Calculations on a (010) slab of orthorhombic CdAsP [I2_12_12_1, no. 24] with DFT (r2SCAN) yield an E_surf of 0.60 J m⁻².